CuAl2 (I4/mcm), (110) surface, C16 structure, 16.9 Å slab, relaxed in the 1×1 cell, cut between atomic planes 1.35 Å apart, with 1 Al per cell outermost on one side and 2 Al per cell on the other, on the side cut with 1 Al per cell outermost, for the Cu atom 0.48 Å below the outermost atom; r2SCAN; outward displacement from the ideal bulk position -0.06 Å; lateral atomic relaxation from the bulk-truncated position 0.00 Å; partial charge from Bader analysis -1.55 e; shortest Cu-Cu interatomic distance 2.403 Å
CH₃CH₂OH* → CH₃CH₂O* + H* on Ru(0001) at a MeCp precoverage of 1.9 nm⁻², supercell area of 1.59 nm²; harmonic transition-state theory on optB88-vdW//rev-vdW-DF2 (remark: the same calculation in rev-vdW-DF2 missed its lab check on clean surfaces' barriers); decadic logarithm of the forward rate coefficient in s⁻¹ at 200 °C 9.0; decadic logarithm of the forward rate coefficient in s⁻¹ at 300 °C 9.7; decadic logarithm of the forward rate coefficient in s⁻¹ at 400 °C 10.2; 300 °C reverse rate constant per site at unit coverages, log10(k/s⁻¹) 2.5
surface-fluorinated monoclinic HfO₂(001) bearing 7.6 bridging fluorine atoms per square nanometer, O atom (bonded to C) of intact adsorbed CO, adsorbed at a surface density of 0.95 × 10¹⁴ per cm²; PBEsol ΔSCF on r2SCAN+rVV10 geometries (remark: its lab check passed, but had no case like this; one of several forms of this termination; the surface is metastable, as it has a lower form; less sure, as electrons probably drifted into a level that the hole pulls down); O 1s binding energy (referenced to the vacuum level of the adsorbate-free surface, calibrated to one measured line) 541.38 eV; ΔBE(O 1s) vs. the substrate peak 4.87 eV
amorphous indium zinc oxide with an atomic In:Zn ratio of 2:1, Zn atom (bonded to 4 O; to 5 O without the defect; 3.71 Å from the defect) at an O vacancy holding one H (charge +1; as H on metal; the missing O was bonded to 4 In; nearest metals In at 2.1 Å, In at 2.2 Å, In at 2.4 Å, In at 2.8 Å and Zn at 3.7 Å); HSE06 on r2SCAN geometries (remark: such values missed their lab check; a learned potential made the glass; the structure isn't a minimum in HSE06); QCC C_Q for Zn-67 31.0 MHz
4H-carborundum (P6₃mc, #186), pair made of vanadium substituting for silicon and interstitial hydrogen, at a cubic (k) Si lattice site, total spin moment 0 μB in the +2 charge state and 1 μB in the +1 charge state; r2SCAN (remark: such barriers missed their lab check, and real ones can be far lower); Marcus barrier for electron capture in charge state +2 1.48 eV; classical barrier for hole capture at charge state +1 (configuration-coordinate diagram) 0.00 eV; Marcus barrier height for hole trapping at the defect with charge +1 0.01 eV
uncovered (111) face of In₂O₃ in its bixbyite form, surface In atom (bonded to 5 O, and to Cl of the adsorbate; 0.8 Å below the adsorbate-free surface's top heavy atom; one of 2 alike) beside reacted SiH2Cl2 (split into ClH2Si (on O) and Cl (on In)), adsorbed at a surface density of 0.56 × 10¹⁴ per cm²; PBEsol ΔSCF on r2SCAN+rVV10 geometries (remark: its lab check passed, but had no case like this; other products may be lower); ΔBE(In 3d5/2) vs. the substrate peak -0.02 eV
amorphous gallium zinc oxide with an atomic Ga:Zn ratio of 1:5, O atom (bonded to 4 Zn; 3.74 Å from the defect) at an O vacancy (charge +2; the missing O was bonded to 1 Ga and 2 Zn; nearest metals Ga at 2.4 Å, Zn at 2.7 Å, Zn at 2.7 Å, Zn at 2.7 Å and Zn at 2.8 Å); r2SCAN (remark: such values missed their lab check; a learned potential made the glass); electric quadrupole coupling constant C_Q of the O-17 nucleus 1.42 MHz; EFG asymmetry parameter η 0.70
hafnium metal (P6₃/mmc, #194), vacancy-assisted gallium migration, on the Hf sublattice, in a pair with one Hf vacancy; r2SCAN (remark: this method missed its lab check on differences between solutes); activation energy of diffusion with equilibrium vacancies 3.36 eV; activation energy for diffusion with a frozen-in vacancy concentration 0.84 eV
interstitial H in amorphous In-Ga-Sn-Zn oxide (In:Ga:Sn:Zn = 2:1:1:2), 145-atom sample no. 4; DD-PBE0 + transition-state theory with r2SCAN prefactors (remark: a learned potential made the glass; the activation energy is too high, to judge by measurements on In-Ga-Zn oxides); activation energy of the defect diffusion coefficient, charge +1, 100–400 °C 1.26 eV; log D_0 (base 10, D_0 in cm²/s) from the Arrhenius relation D = D_0 exp(-E_a/kT), q = +1, 100 to 400 °C -1.5
titanium diboride (P6/mmm, #191), F bound to the B vacancy; RPBE on rescaled r2SCAN geometries (remark: not checked against measurements); log10 of the vacancy concentration per host atom required to trap 50% of the F at 100 °C -45.8; log10 of the vacancy concentration per host atom required to trap 50% of the F at 400 °C -25.5; log10 of the vacancy concentration per host atom required to trap 50% of the F at 800 °C -16.1
amorphous Ga-Zn oxide (Ga:Zn = 1:1), O atom (neighbours Ga at 1.84 Å (which has 4 O), Zn at 1.93 Å (4 O), Zn at 2.12 Å (4 O), Zn at 2.20 Å (4 O)), defect-free, quenched sample 8; LAK ΔSCF on r2SCAN geometries (remark: not checked against measurements; a learned potential made the glass); ΔBE(O 1s) relative to the O mean in the defect-free film 0.30 eV
3C-gallium monophosphide, O_P–Si_Ga complex, charge 0, Cs symmetry, local vibrational mode: the 4th highest of 6, in a phonon gap; r2SCAN; fractional contribution to the mode kinetic energy from a Ga atom in the neighbourhood of the defect 0.03; angle of the mode eigenvector to a ⟨100⟩ axis at the defect's oxygen atom 19 degrees
wurtzite GaN (P63mc), B on Ga's site next to Sc on Ga's site, charge +1, Cs symmetry, local vibrational mode: the 2nd highest of 8; PBEsol at r2SCAN's lattice; harmonic frequency 936 cm-1
a free-standing (001) film of 4 cation layers cut from polar orthorhombic (Pca21) Hf0.5Zr0.5O2, polar axis c, Hf and Zr in alternate planes, with 2 H2O taken up on each face per 26 Å² cell; r2SCAN on r2SCAN+rVV10 geometries (remark: not checked against measurements; it may have no barrier to the lower form; sensitive to the arrangement of H; only metastable); ΔE_vac (P+ surface minus P− surface) -0.57 eV
diamond cubic elemental silicon, Zn_Si–Crᵢ complex, minimum-energy configuration at every charge state; r2SCAN; relaxation volume (charge state -1, electron reservoir at the VBM) 7.2 Å^3; relaxation volume at charge -1, Fermi level at the bottom of the conduction band 10.0 Å^3; formation energy shift per percent of tensile biaxial (001) strain, q = -1, at E_F = E_V -55 meV/%; rate of change of the formation energy with uniaxial-stress tensile strain along [110], q = -1, Fermi energy at the valence band edge, lowest value over orientations -30 meV/%; upper limit over orientations of the formation energy vs. tensile strain slope, uniaxial stress along [110], charge -1, Fermi energy at the valence band edge -21 meV/%
bare Pt(111) surface, ordered monolayer of the thiol C6H5F9S (R-SH → RS* + ½ H2, R = 1H,1H,2H,2H-perfluorohexyl); r2SCAN+rVV10 on rev-vdW-DF2 geometries (remark: this kind of calculation missed its lab check); most favourable monolayer density in terms of energy per molecule (of 2.5, 3 and 3.75) 2.50 molecules/nm²
palladium monosilicide (Pnma, #62), freestanding 0.57-nm-diameter nanowire oriented along the [010] direction, 6 atoms/cell, cell formula Pd₃Si₃; RPBE on rescaled r2SCAN geometries (remark: this method missed its lab check on elements' work functions; counted from a Fermi level inside its gap); electron work function 4.56 eV
(101) surface of α-cristobalite SiO₂ with 4.9 Q³ silanols per nm², reaction Zr-O-H* + SiH3(NiPr2) → Zr-O-SiH3* + HNiPr2 (next cycle's ligand exchange; following O-H* + ZrCl4 → O-ZrCl3* + HCl and then O-ZrCl3* + H2O → O-ZrCl2(OH)* + HCl and then O-ZrCl2(OH)* + H2O → O-ZrCl(OH)2* + HCl and then O-ZrCl(OH)2* + H2O → O-Zr(OH)3* + HCl; the grafted Zr is bonded to one O and one OH of the surface), cell area 1.63 nm²; HSE06-D3(BJ)//r2SCAN+rVV10; calculated HOMO–LUMO gap of the thin slab before reaction (including surface states) 7.47 eV; vacuum-aligned highest occupied eigenvalue of the initial slab -8.60 eV; vacuum-referenced LUMO level of the slab prior to the reaction -1.13 eV; calculated post-reaction bandgap of the thin slab with surface states included and any volatile product desorbed 7.03 eV; post-reaction HOMO level of the slab relative to E_vac (any gaseous by-product removed) -8.21 eV; energy of the slab's lowest unoccupied state relative to the vacuum level after reaction and removal of any gas-phase product -1.18 eV
aqueous SiH₂(OH)-H + F⁻ reaction (Si–H scission), associative attack at 1 molar etchant, with 3 more water molecules included explicitly; ωB97M-V/C-PCM//B3LYP-D4 (remark: this method missed its lab check); reactant-complex free energy at 25 °C, referenced to the free reactants 16.5 kJ/mol; ΔG of TS1 for Si-F bond formation at 25 °C with respect to the separate reactants 36.3 kJ/mol; G_rel of the 1st intermediate (adduct, T = 25 °C, referenced to separated reactants) 21.3 kJ/mol; second-intermediate free energy referenced to the free reactants (bond broken, entering group bonded to the centre, 25 °C) 66.9 kJ/mol; free energy of the H-transfer transition state TS3 relative to the isolated reactants at 25 °C 76.5 kJ/mol; ΔG_PC relative to isolated reactants (T = 25 °C) -56.0 kJ/mol
Pt diffusion in bulk Rh; RPBE (remark: the same calculation in r2SCAN missed its lab check); activation enthalpy of diffusion, including any defect formation enthalpy 3.35 eV
amorphous mixed oxide of indium, gallium and zinc in the atomic proportions 3:2:1, O atom (bonded to 2 In and 1 Ga; 3.09 Å from the defect) at an O vacancy holding one H (charge -1; as H on metal; the missing O was bonded to 2 In and 2 Ga; nearest metals Ga at 1.7 Å, Ga at 1.9 Å, In at 2.9 Å, In at 3.4 Å and In at 3.4 Å); LAK on r2SCAN geometries (remark: such values missed their lab check; a learned potential made the glass; it may ionize in a larger cell; metals trap two of the electrons, and in HSE06 such forms are almost never as stable as charge +1; includes a lasting rearrangement of the glass); electric quadrupole coupling constant C_Q of the O-17 nucleus 4.49 MHz
cleavage of WO₂Cl₂* into WOCl₂* + O* on a tetragonal WSi₂(112) slab terminated by Si and pre-covered by 4.8 CH₃ per nm², supercell area of 1.24 nm²; RPBE//rev-vdW-DF2 (remark: the surface itself rearranges; the layer rearranges into a higher form than its reference, and a lower one may exist; the saddle has no imaginary mode on a rigid slab; the reactant is unbound in this method, so this means little); transition-state energy relative to the adsorbed reactant 0.05 eV
acac adsorbed on Al-terminated Ni2Al3(10-11), acac: acetylacetonate; rev-vdW-DF2; q_ads (Bader) -2.54 e; ΔΦ upon adsorption (1 adsorbate per 1.21 nm²) -0.40 eV; highest-frequency harmonic mode of the adsorbate 3045 cm-1
HPO₄²⁻ binding to [V(H₂O)₆]³⁺ in water to give [V(H₂PO₄)(OH)(H₂O)₄]⁺ with release of H₂O, ligand, in any protonation state: phosphate; PBE0-D3(BJ)/SMD//B3LYP-D4 with no outer waters (remark: the same calculation in ωB97M-V/SMD missed its lab check; the method's mean absolute error on like measurements is 10.0 log units); log10 of the association constant at 25 °C 27.4